Computed values

When Co3Ni2Ag3 (Cmmm) is calculated with PBEsol, the Voigt–Reuss–Hill shear modulus is 65.59 GPa, the Young's modulus E in the Hill approximation is 174.9 GPa, the ω_max(Γ) of the simulation cell is 260.7 cm⁻¹, the isotropic Poisson ratio (VRH) is 0.333, the longitudinal sound velocity v_l (polycrystalline) is 5.114 km/s and the v_t (polycrystal) is 2.558 km/s. We ran PET-OMAD-S (machine-learned potential) on YSc2Hf3C5N (P1) and found that its Voigt–Reuss–Hill shear modulus is 123.0 GPa, its Young's modulus E in the Hill approximation is 303.0 GPa, its ω_max(Γ) of the simulation cell is 625.1 cm⁻¹, its alloy formation enthalpy from the C2/m parent compounds YSc2Hf3N6 and YSc2Hf3C6 is -32.95 meV per atom, its isotropic Poisson ratio (VRH) is 0.232 and its longitudinal sound velocity v_l (polycrystalline) is 6.399 km/s. We ran r2SCAN on RbKCuAs (Ama2) and found that its Voigt–Reuss–Hill shear modulus is 8.91 GPa, its Young's modulus E in the Hill approximation is 23.55 GPa, its isotropic Poisson ratio (VRH) is 0.321, its longitudinal sound velocity v_l (polycrystalline) is 3.024 km/s, its v_t (polycrystal) is 1.552 km/s and its Debye temperature from elastic constants is 167.5 K. We ran GFN1-xTB (tight binding) on 3C-GeC and found that its Voigt–Reuss–Hill shear modulus is 108.5 GPa, its Young's modulus E in the Hill approximation is 265.1 GPa, its mixing energy relative to C and Ge in the Fd-3m structure is 1050 meV per atom, its isotropic Poisson ratio (VRH) is 0.222, its longitudinal sound velocity v_l (polycrystalline) is 7.323 km/s and its v_t (polycrystal) is 4.379 km/s.